Computed values

Formula	Case	Method	Remark	Result
OH-terminated amorphous InGaZnO4 (6.9 OH nm⁻²)	C atom (bonded to 2 O and C) of intact adsorbed acetic acid, adsorbed at an areal density of 0.86/nm²	r2SCAN ΔSCF on r2SCAN+rVV10 geometries	not checked against measurements; one small patch, and a learned potential made the glass; the surface is metastable, as it has a lower form; less sure, as electrons probably drifted into a level that the hole pulls down	C 1s core-electron binding energy shift (ΔCEBE) relative to C bound to 2 O and C in an isolated AcOH molecule -1.12 eV; ΔBE_final-state(C 1s) vs. C bonded to 2 O and C in AcOH(g) -1.90 eV
Lu-doped wurtzite Ga0.75Sc0.25N with Lu on 8.33% of cation sites	σ = 0, single SQS configuration, Ga32Sc12Lu4N48	r2SCAN+rVV10	not checked against measurements	vL along c at constant D 6.67 km s⁻¹
methylated a-SiO2 slab modeling SiOCH, bearing 2.8 Si-CH3 groups and 1.4 OH groups per nm²	reaction O-H* + Ru(EtCp)2 → O-Ru(EtCp)* + EtCpH (Ru(EtCp)2 = bis(ethylcyclopentadienyl)ruthenium) at a full inhibitor layer of 1,3-dimethylimidazol-2-ylidene (bound by IMe + H* → C5H9N2*; 0.7 per nm²), surface cell area 1.45 nm²	optB88-vdW//r2SCAN+rVV10	not checked against measurements; one patch of a glass that a learned potential made; the slab may have a lower form	transition-state energy referenced to the reactants at infinite separation 1.06 eV; activation energy Ea referenced to the adsorbed state 2.21 eV; ETS(inhibited) − ETS(uninhibited), each at its best site 0.25 eV; ΔEr for forming the adsorbed products from the non-interacting reactants 0.12 eV; ΔE_rxn (separated reactants → separated products) 1.74 eV
formation of IrH(SiH3)(acac)(cod) from Ir(acac)(cod) and SiH4 by gas-phase oxidative addition	acac: acetylacetonate, cod: 1,5-cyclooctadiene	r2SCAN-D4//ωB97X-D3(BJ)	the same calculation in ωB97M-V missed its lab check on activation energies	singlet TS enthalpy relative to isolated reactants (T = 298 K) 21.8 kJ/mol
gaseous IrH2F2	name: difluorodihydridoiridium	ωB97M-V//ωB97X-D3(BJ)	-	energy of the optimised, rearranged cation relative to the vertically ionised molecule -0.66 eV; ΔE_relax (anion, neutral geometry → anion geometry) -0.44 eV
clean W(110)	reaction Mo(CO)6 → Mo(CO)5* + CO* at a full inhibitor layer of benzaldehyde (bound by benzaldehyde → C7H5O* + ½ H2; 2.0 per nm²), less one molecule per cell,, supercell area 1.48 nm², p_gas = 10 Pa	transition-state theory on optB88-vdW//r2SCAN+rVV10	not checked against measurements; from a constrained structure, not a true saddle; with estimated vibrations	log10 of the site-normalized net reaction rate in s⁻¹ at 150 °C, with competing channels neglected 4.2; log10 of the site-normalized net reaction rate in s⁻¹ at 250 °C, with competing channels neglected 4.0; log10 of the site-normalized net reaction rate in s⁻¹ at 350 °C, with competing channels neglected 3.7
NiAs-type IrSn	relaxed using the r2SCAN functional	LAK + Boltzmann transport with a constant mean free path	not checked against measurements	transverse orbital magnetoresistance Δρ/ρ at Bλ = 100 T nm (averaged over three axes) 1.0 %; transverse orbital magnetoresistance Δρ/ρ at Bλ = 1000 T nm (averaged over three axes) 26 %; longitudinal orbital magnetoresistance Δρ/ρ at Bℓ = 100 T nm, averaged over three axes 0.43 %; longitudinal orbital magnetoresistance Δρ/ρ at Bℓ = 1000 T nm, averaged over three axes 9.7 %
Dy-doped layered hexagonal GaN (16.7% of cation sites, layers held flat)	σ = 0, single SQS configuration, Ga40Dy8N48	HSE06 on r2SCAN+rVV10 geometries	this method missed its lab check; 4f levels left out	computed bandgap energy (counting any defect levels) 2.31 eV
zinc-blende gallium phosphide	P-site vacancy (V_P), charge +2, spin 1/2, about C3v symmetry, nucleus: Ga with 3 P at 2.31 Å, with the most spin, mean of 3 alike	PBEsol on HSE06 geometries	this charge is never the stable one; the isotropic part lacks core polarization	A_iso(⁶⁹Ga) 53.8 MHz; ⁶⁹Ga anisotropic hyperfine parameter b (A∥ = a + 2b) 29.5 MHz
gaseous RhH(OAc)2⁻	doublet, anion of: bis(acetato)hydridorhodium	ωB97X-D3(BJ)	-	lowest Hirshfeld spin population on one acetato ligand 0.01; highest Hirshfeld spin population on one acetato ligand 0.04
gas-phase dissociative ionization e⁻ + TeMe2 → TeMe⁺ + CH3 + 2 e⁻	-	B2GP-PLYP-D3(BJ)//ωB97X-D3(BJ)	not checked against measurements	thermochemical onset at 0 K 10.44 eV
amorphous In-Ga-Zn oxide (In:Ga:Zn = 1:2:1)	O atom (bonded to 2 Ga and 1 Zn; 2.93 Å from the defect) at interstitial H (charge -1; as H on metal; nearest metals Ga at 1.5 Å, Ga at 2.7 Å, In at 2.8 Å, Ga at 3.0 Å and Ga at 3.0 Å)	LAK on r2SCAN geometries	such values missed their lab check; a learned potential made the glass; usually not the lowest form at this charge; includes a lasting rearrangement of the glass	oxygen-17 quadrupolar coupling C_Q 4.78 MHz